Simulation summary

RPBE gives the clean TiN(100) surface with an adsorbed Fe_4 cluster (most favorable adsorption geometry found, cluster unreacted with the surface) (remark: the same calculation in r2SCAN+rVV10 missed its lab check; its magnetic state differs between methods) a binding energy per atom against isolated adatoms (positive if bound) of 0.95 eV, an energy to detach one atom as an isolated adatom of 1.66 eV, an energy per atom relative to the bulk metal of 1.47 eV, a binding energy per atom against free atoms (positive if bound) of 2.80 eV and an energy to split into adsorbed clusters of 2 and 2 atoms of 1.67 eV.